First-principles data

Q: What does optB88-vdW give for a Fe atom occupying a W lattice site (Fe_W) (next to 4 V and 4 W) in NbVW2 [F-43m, No. 216] (12.5% Fe doping)?
A: The electronic DOS in a window of about ±0.4 eV centered on the Fermi energy is 0.726 states/eV per atom.

Task: estimate the r²SCANh result for Cs2PoCl2Br4 [I4/mmm, No. 139].
Answer: theoretical maximum bandgap in the neighbourhood of the Fermi energy 3.681 eV and theoretical energy separation between the highest filled and lowest empty states 3.681 eV

Q: What does PBEsol give for BaMg3 [Fm-3m, No. 225]?
A: The formation enthalpy is 0.0 eV per atom.

Task: estimate the PBEsol result for the (100) surface of CoVO4 [Cmcm] (8.1 Å film).
Answer: work function Φ 5.8 eV

Task: estimate the r2SCAN result for the (110) face of Y3Cu4Si2 [C2/m, No. 12] (7.6 Å slab).
Answer: surface energy σ 1.7 J m-2

Task: estimate the PBEsol result for Pb4CdSTe4 [R-3m].
Answer: theoretical Eg^dir 0.564 eV

Task: estimate the rev-vdW-DF2 result for a neutral C vacancy (V_C) (next to 2 Hf and 4 Nb) in HfNb5C4 [P-1, No. 2] (30-atom supercell).
Answer: electronic DOS in a window of about ±0.4 eV centered on the Fermi energy 0.514 states/eV per atom

Q: What does LDA give for CuMnTe2 [P-4m2]?
A: The electronic DOS in a window of about ±0.4 eV centered on the Fermi energy is 0.464 states/eV per atom, the degree of spin polarisation around EF is 67.88 % and the largest local spin magnetic moment μ_spin is 3.861 Bohr magnetons.

Q: What does r2SCAN give for Sc5SnBi4 [I4/m, No. 87]?
A: The formation enthalpy is -0.8 eV per atom.

Q: What does r2SCAN give for the (11-20) surface of Sc2PBi [R-3m] (9.5 Å film)?
A: The ⟨dNN⟩ is 2.708 Å, the film thickness t from the outermost nuclear positions is 8.649 Å and the minimum atomic pair distance r_min is 2.595 Å.

Task: estimate the rVV10 result for a sheet of VSn2S5Se [Cm] (2 layers) (remark: doubtful: the smearing may have much effect on the result).
Answer: net magnetic moment μ 0.1 μB/atom

Q: What does OFR2 give for a neutral Cu vacancy in NiCu2Al4 [I4/mmm] (28-atom cell)?
A: The electronic DOS in a window of about ±0.4 eV centered on the Fermi energy is 0.267 states/eV per atom.

Q: What does r²SCAN+SOC give for the (100) face of Sc2In2GaN5 [C2/m, No. 12] (13.8 Å slab)?
A: The work function Φ is 5.3 eV.

Task: estimate the r2SCAN result for a (101) surface slab of TaAu (t_film ≈ 12 Å, surface ∥ parent {111}_cubic, outermost Ta → V).
Answer: electronic DOS in a window of about ±0.2 eV centered on the Fermi energy 0.630 states/eV per atom, degree of spin polarisation around EF 11.84 % and largest local spin magnetic moment μ_spin 2.844 Bohr magnetons

Task: estimate the r²SCANh result for a neutral N vacancy (V_N) (site 2 of 3) in K2BaCuN6O12 [Fmmm, No. 69] (44-atom supercell).
Answer: theoretical maximum bandgap in the neighbourhood of the Fermi energy 1.881 eV, theoretical energy separation between the highest filled and lowest empty states 1.881 eV, net spin magnetic moment per cell 3 Bohr magnetons and largest local spin magnetic moment μ_spin 0.625 Bohr magnetons

Task: estimate the r2SCAN result for a Pt atom occupying an Ir lattice site (Pt_Ir) in CrIr3 [Pm-3m, No. 221] (substituted fraction x = 1/24).
Answer: electronic DOS in a window of about ±0.4 eV centered on the Fermi energy 0.679 states/eV per atom, degree of spin polarisation around EF 36.13 %, net spin magnetic moment per cell 11.46 Bohr magnetons and largest local spin magnetic moment μ_spin 2.427 Bohr magnetons